Simulation summary

1. monoclinic Rb2BiF6 (space group P21/c, monoclinic): r2SCAN hole effective mass along a direction 2° from [101] 13 m_e, b-axis hole effective mass 16 m_e, hole effective mass along a direction 15° from [10−1] 20 m_e
2. hexagonal Ba5P3 (space group P63/mcm, hexagonal): r²SCAN+rVV10 valence-band hole effective mass within the ab plane 1.7 m_e, effective mass of holes in the c direction 14 m_e
3. triclinic FeCl6 (space group P-1, triclinic): r²SCAN+U+rVV10 hole effective mass at 18° from the a* axis 1.6 m_e, hole effective mass along a direction 15° from [11−1] 2.3 m_e, hole effective mass along a direction 11° from [1−1−1] 5.3 m_e
4. rhombohedral Ba3NiO4 (space group R-3, rhombohedral): r²SCAN+U valence-band hole effective mass within the ab plane 1.9 m_e, effective mass of holes in the c direction 5.1 m_e